Computed values

crystal, symmetry, system, functional, result
InGeTe₂, R3̄m, "ε_[11̄00] = -1%, uniaxial", PBEsol, lowest optical phonon at the zone centre (negative if imaginary) 67.04 cm⁻¹
HgPbS₂, P4̄m2, pressurized to 1.5 GPa, HSE06, lattice constant a 4.349 Å; lattice constant c 6.286 Å; density 6.591 g/cm³; mean distance to the nearest neighbour 2.626 Å; shortest distance from S to its first shell of neighbours 2.563 Å; longest distance from S to its first shell of neighbours 2.814 Å